hafnium zirconium carbide Hf2Zr2C [P4/mmm] / PBEsol / resistivity times mean free path, ρλ (along c): 10.91 10⁻¹⁶ Ω m² / Poisson's ratio (Hill average): 0.304 / longitudinal speed of sound in a polycrystal: 4.818 km/s / transverse speed of sound in a polycrystal: 2.557 km/s / elastic Debye temperature: 320.2 K
intermetallic AgCu2 [I4/mmm] / r2SCAN / resistivity times mean free path, ρλ (along c): 8.170 10⁻¹⁶ Ω m²
silver nickel phosphide AgNiP [I4/mmm] / PBEsol / resistivity times mean free path, ρλ (along c): 26.21 10⁻¹⁶ Ω m²
strontium zinc silicide SrZnSi3 [I4mm] / r2SCAN / resistivity times mean free path, ρλ (along c): 65.65 10⁻¹⁶ Ω m²
intermetallic Hf3PdAg2 [P4/mmm] / r2SCAN / resistivity times mean free path, ρλ (along c): 13.17 10⁻¹⁶ Ω m²
Ta2W2Ag [I4/mmm], on the lattice of Ta2W2Ru / PBEsol / resistivity times mean free path, ρλ (along c): 17.80 10⁻¹⁶ Ω m²
intermetallic Ta2RhCo [P4/mmm] / r2SCAN / resistivity times mean free path, ρλ (along c): 9.099 10⁻¹⁶ Ω m²
intermetallic CaY4 [I4/m] / r2SCAN / resistivity times mean free path, ρλ (along c): 11.43 10⁻¹⁶ Ω m²
intermetallic Ti2PtNiAl2 [P-6m2] / PBEsol / resistivity times mean free path, ρλ (along c): 4.686 10⁻¹⁶ Ω m²
intermetallic NiAl4 [R-3m] / r2SCAN / resistivity times mean free path, ρλ (along c): 7.055 10⁻¹⁶ Ω m²
barium ruthenium telluride BaRuTe [P-6m2] / r2SCAN / resistivity times mean free path, ρλ (along c): 278.3 10⁻¹⁶ Ω m²
NbTiGe [I4/mmm], on the lattice of NbNiGe / r2SCAN / resistivity times mean free path, ρλ (along c): 14.40 10⁻¹⁶ Ω m²
intermetallic NbRu2RhAl2 [P4mm] / r2SCAN / resistivity times mean free path, ρλ (along c): 46.70 10⁻¹⁶ Ω m²
yttrium hafnium nitride YHf2N3 [P-3m1] / r2SCAN / resistivity times mean free path, ρλ (along c): 11.18 10⁻¹⁶ Ω m²
intermetallic YGa3Al2 [P-3m1] / PBEsol / resistivity times mean free path, ρλ (along c): 31.89 10⁻¹⁶ Ω m²
titanium nitride Ti2N [P-3m1], fixed Hf2N cell / r2SCAN (remark: doubtful: a control may not isolate what it is meant to, or may not be quite as described) / resistivity times mean free path, ρλ (along c): 12.93 10⁻¹⁶ Ω m²